{"compound": "RhPtCuAl", "space_group": "F-43m", "method": "LDA", "near-Fermi-level density of states (DOS, window half-width ≈ 0.4 eV) [states/eV per atom]": 0.423}
{"compound": "Y₂Cu₂O₅", "space_group": "C2/m", "system": "(010)-oriented surface, 5.8 Å film", "method": "r²SCAN", "ionisation energy [eV]": 4.33}
{"compound": "CsAlCl₄", "space_group": "Pnma", "system": "Te_Cl (site 1 of 3), 1 in 32", "method": "r2SCAN+D3(BJ)-ATM", "net spin magnetization integrated over the cell [μ_B]": 1, "largest single-site spin moment (m_max) [μ_B]": 0.452}
{"compound": "Bi₂SOTe", "space_group": "I4̄m2", "method": "HSE06", "calculated Eg [eV]": 0.36}
{"compound": "La₂Cu₂Al₃Ga₃", "space_group": "C2", "method": "r²SCAN", "near-Fermi-level density of states (DOS, window half-width ≈ 0.4 eV) [states/eV per atom]": 0.277, "Hill-averaged shear modulus GH [GPa]": 58.25, "E_Hill [GPa]": 143.2, "alloy formation enthalpy from the I4mm parent compounds LaCuGa₃ and LaCuAl₃ [meV/atom]": -35.27, "Poisson's ratio (Hill)": 0.229, "polycrystalline P-wave velocity [km s⁻¹]": 5.251}
{"compound": "Fe4GaAl3", "space_group": "Pmmm", "method": "PBEsol", "heat of formation [eV/atom]": -0.30}
{"compound": "Hf₂TiVO₈", "space_group": "Pmmm", "method": "PBEsol+DMFT", "max. long-lived d moment (PM state) [μ_B]": 1.001, "largest instantaneous d-electron local moment [μ_B]": 1.526}
{"compound": "MnAl3", "system": "(100) film, about 9 Å thick", "method": "PBEsol", "workfunction [eV]": 4.07}
{"compound": "Y₂Sc₃InN₆", "space_group": "Pm", "system": "neutral In_Sc (site 2 of 3), 24-atom cell", "method": "PBEsol", "calculated largest energy gap near the Fermi level [eV]": 0.696, "calculated highest occupied to lowest unoccupied eigenvalue gap [eV]": 0.696}
{"compound": "Sc₃CoIn₃Ge₂", "space_group": "P31m", "system": "As_Ge, 1 in 6", "method": "PBEsol", "near-Fermi-level density of states (DOS, window half-width ≈ 0.4 eV) [states/eV per atom]": 0.518}
{"compound": "HfZr₂TiSi₄O₁₆", "space_group": "P4̄m2", "method": "LAK", "lowest photon energy hν with α ≥ 10 μm⁻¹ [eV]": 3.936, "reflectance at 589 nm [%]": 11.99, "refractive index n (λ = 589 nm)": 2.060, "k (589 nm)": 0.000, "refractive index n (λ = 193 nm)": 2.233, "k (193 nm)": 0.536}
{"compound": "Pt5S4Se3Te3", "space_group": "P1", "system": "As substituting for S (site 4 of 4), 1 in 8", "method": "r²SCAN", "remark": "doubtful: it includes the strain energy of another functional's geometry", "substitutional energy [eV]": 0.28}
{"compound": "Li₂SiTeO₆", "space_group": "R3", "system": "neutral v_Li (6-fold site), 70-atom cell", "method": "PBE0-1/3", "calculated highest occupied to lowest unoccupied eigenvalue gap [eV]": 0.000, "net spin magnetization integrated over the cell [μ_B]": 1, "largest single-site spin moment (m_max) [μ_B]": 0.212}
{"compound": "ZrAuCu₄", "space_group": "F4̄3m", "system": "neutral v_Cu, 24-atom cell", "method": "r2SCAN+SOC", "near-Fermi-level density of states (DOS, window half-width ≈ 0.4 eV) [states/eV per atom]": 0.412}
{"compound": "La5Se4S", "space_group": "I4/mmm", "system": "(100) surface, 8.5 Å film", "method": "r2SCAN+SOC", "surface energy [J/m²]": 0.98}
{"compound": "Zr₂Ti₂VN₅", "space_group": "R3̄m", "system": "neutral Va_Ti, 40-atom cell, from the pure elements", "method": "PBEsol", "formation enthalpy [eV]": 3.68}